First-principles data

formula, theory, "single-axis rms displacement u_rms (K, 298 K) [Å]", "single-axis rms displacement u_rms (Sb, 298 K) [Å]", "single-axis rms displacement u_rms (O, 298 K) [Å]"
ilmenite-type KO₃Sb, r²SCAN, 0.113, 0.072, 0.094